A (0 1 0) slab of HgCd4S3Se2 (R3m, #160) (4.2 Å thick) was studied in r²SCAN, where its average nearest-neighbour interatomic distance equals 2.502 angstrom, its slab thickness between the outermost nuclei equals 2.736 angstrom and its minimum distance between any two atoms equals 2.456 angstrom.

Ba2CoNiGa4 (P-1) was studied in GGA-PBEsol, where its E_form equals -0.4 eV per atom.

Within r²SCAN, a (0 1 0) slab of AlIn4P2As3 (Cm, #8) (8.4 Å thick) is found to have a VBM depth below vacuum of 5.4 eV.

Within HSE06+D3, a two-dimensional (2D) nanosheet of Ga4Se3S (Pmc21, #26) (2-layer-thick film) is found to have a calculated Eg^dir of 2.626 eV.

A neutral As vacancy (site 1 of 8) in InAl3B4As8 (Cm) (48-atom cell) was studied in r²SCAN, where its mean outward relaxation of the nearest neighbours around the defect equals -0.431 angstrom and its maximum host-atom displacement Δr_max equals 0.619 angstrom.

The point defect Hg_Zn in ZnK2Ge2O6 (C2221, #20) (substitution level 1/4) was studied in PBEsol+D3 (remark: doubtful: it includes the strain energy of another functional's geometry), where its energy of substitution equals 2.5 eV.

Within HLE17, Ge3Si (P21/m, #11) is found to have a calculated Eg^dir of 0.198 eV.

BaW2O6 (P-31m) was studied in GGA-PBEsol, where its atomic volume equals 15 Å3/atom.